Calculated properties

DFT (r2SCAN) run on SrPdTeO6 [P312] finished: conduction-band effective mass parallel to the ab plane = 2.2 m₀, effective electron mass in the c direction = 6.7 m₀
DFT (r2SCAN) run on CaGeO₂(OH)₂ [Cc] finished: me* (10° from [101]) = 0.45 m₀, electron effective mass perpendicular to that direction = 0.46 m₀
r²SCAN+rVV10 run on Cs2Li4BiAs [Pmm2] finished: b-axis electron effective mass = 0.21 m₀, effective electron mass in the c direction = 0.22 m₀, effective mass of electrons along the crystallographic a axis = 0.29 m₀
DFT (r2SCAN) run on BaCaAuN [Cmcm] finished: effective mass of electrons along the crystallographic a axis = 0.24 m₀, effective electron mass in the c direction = 0.80 m₀, b-axis electron effective mass = 1.8 m₀
r²SCAN+rVV10 run on C₁₃H₁₃ClN₂O [P1̄] finished: electron effective mass along a direction 2° from [100] = 2.5 m₀, me* (5° from [011̄]) = 8.3 m₀, me* (20° from [111]) = 14 m₀
DFT (r2SCAN) run on Sc3SnS6 [R-3] finished: conduction-band effective mass parallel to the ab plane = 0.95 m₀, effective electron mass in the c direction = 0.58 m₀
DFT (r2SCAN) run on LiPbScO₄ [Imma] finished: b-axis electron effective mass = 0.34 m₀, effective electron mass in the c direction = 0.35 m₀, effective mass of electrons along the crystallographic a axis = 0.40 m₀
r²SCAN+U+rVV10 run on Rb3K3MnBr8 [R-3m] finished: conduction-band effective mass parallel to the ab plane = 0.44 m₀, effective electron mass in the c direction = 0.43 m₀
r²SCAN+rVV10 run on K₂NaIrBr₆ [R3̄] finished: conduction-band effective mass parallel to the ab plane = 1.2 m₀, effective electron mass in the c direction = 0.86 m₀
DFT (r2SCAN) run on NaPdAlF6 [P-31c] finished: conduction-band effective mass parallel to the ab plane = 22 m₀
DFT (r2SCAN) run on PbYCuO₃ [Cmcm] finished: effective mass of electrons along the crystallographic a axis = 0.39 m₀, b-axis electron effective mass = 0.85 m₀, effective electron mass in the c direction = 6.8 m₀
DFT (r2SCAN) run on LiAg₅Cl₆ [C2/m] finished: me* (6° from [101̄]) = 0.33 m₀, electron effective mass perpendicular to that direction = 0.32 m₀
DFT (r2SCAN) run on Li₂AgAsS₄ [I4̄2m] finished: conduction-band effective mass parallel to the ab plane = 0.63 m₀, effective electron mass in the c direction = 1.4 m₀
DFT (r2SCAN) run on PrMoO₄Br [P1̄] finished: electron m* at 20° relative to the a–b plane normal = 1.1 m₀, effective mass of electrons (10° from the normal to the a–c plane) = 1.6 m₀, electron effective mass along a direction 11° from [100] = 1.8 m₀
r²SCAN+rVV10 run on Mg2AuGaSe4 [I-42m] finished: conduction-band effective mass parallel to the ab plane = 0.15 m₀, effective electron mass in the c direction = 0.17 m₀
r²SCAN+U run on Mg₂MnVO₆ [P1] finished: me* (2° from [001]) = 1.5 m₀, me* (15° from [110]) = 4.9 m₀, effective mass of electrons (23° from the normal to the a–c plane) = 14 m₀
r²SCAN+rVV10 run on TlCaSeCl [R3m] finished: conduction-band effective mass parallel to the ab plane = 1.1 m₀, effective electron mass in the c direction = 1.4 m₀
r²SCAN+rVV10 run on CsDySnI6 [P312] finished: conduction-band effective mass parallel to the ab plane = 1.6 m₀, effective electron mass in the c direction = 7.7 m₀
r²SCAN+rVV10 run on RbGe2Br5 [Cmcm] finished: effective mass of electrons along the crystallographic a axis = 0.081 m₀, effective electron mass in the c direction = 2.1 m₀, b-axis electron effective mass = 4.8 m₀
DFT (r2SCAN) run on GaHfF₅ [C2/c] finished: effective electron mass in the c direction = 1.1 m₀, electron effective mass perpendicular to the bc plane = 9.1 m₀, b-axis electron effective mass = 11 m₀
r²SCAN+rVV10 run on InS [P63/mmc] finished: conduction-band effective mass parallel to the ab plane = 0.21 m₀, effective electron mass in the c direction = 0.16 m₀ [experimental value: InS (orthorhombic, Pnnm): electron mass 0.4 m_e]
r²SCAN+rVV10 run on Ba₃SiSe₅ [Pnma] finished: b-axis electron effective mass = 0.49 m₀, effective electron mass in the c direction = 1.3 m₀, effective mass of electrons along the crystallographic a axis = 1.7 m₀
r²SCAN+rVV10 run on C₂₀H₁₆N₂O₈ [P1̄] finished: electron effective mass at 17° from the b axis = 1.9 m₀, electron effective mass at 20° from the normal to the bc plane = 3.0 m₀
r²SCAN+rVV10 run on Cs₃ErSc₂Te₆ [C2/m] finished: effective mass of electrons along the crystallographic a axis = 0.50 m₀, b-axis electron effective mass = 0.50 m₀, effective mass of electrons along the ab-plane normal = 0.76 m₀
DFT (r2SCAN) run on K₃CuH₄ [Pmmn] finished: b-axis electron effective mass = 0.69 m₀, effective electron mass in the c direction = 0.71 m₀, effective mass of electrons along the crystallographic a axis = 0.79 m₀
DFT (r2SCAN) run on wöhlerite (Na₂Ca₄ZrNbSi₄O₁₇F) finished: b-axis electron effective mass = 40 m₀
r²SCAN+rVV10 run on C₁₀H₁₈Cl₂O₂ [P2₁] finished: effective mass of electrons along the crystallographic a axis = 1.9 m₀, b-axis electron effective mass = 3.4 m₀
r²SCAN+rVV10 run on Zn₄AsPI₂ [I4̄] finished: conduction-band effective mass parallel to the ab plane = 0.16 m₀, effective electron mass in the c direction = 0.18 m₀
DFT (r2SCAN) run on aluminum orthoarsenate [I4̄] finished: conduction-band effective mass parallel to the ab plane = 0.58 m₀, effective electron mass in the c direction = 0.54 m₀
r²SCAN+rVV10 run on Cs2TlCd2Br7 [I4/mmm] finished: conduction-band effective mass parallel to the ab plane = 0.28 m₀, effective electron mass in the c direction = 1.8 m₀
DFT (r2SCAN) run on K₂Pa₂O₅F₂ [I4/mmm] finished: conduction-band effective mass parallel to the ab plane = 8.8 m₀
DFT (r2SCAN) run on Cu3TaTe2S2 [Cmm2] finished: effective mass of electrons along the crystallographic a axis = 0.59 m₀, b-axis electron effective mass = 1.3 m₀, effective electron mass in the c direction = 2.3 m₀